{"formula": "orthorhombic YF3", "sg": "Pnma", "case": "O on F's site", "xc": "r2SCAN, against HSE06's band edges", "defect's classical barrier to capture [eV]": 2.46, "peak energy of the acceptor's emission [eV]": 4.24}
{"formula": "C2S2F4", "sg": "Pbca", "case": "O on F's site", "xc": "r2SCAN+rVV10, against HSE06's band edges", "remark": "relaxed again to a volume 10% smaller than its try's", "defect's classical barrier to capture [eV]": 0.23, "peak energy of the acceptor's emission [eV]": 0.85}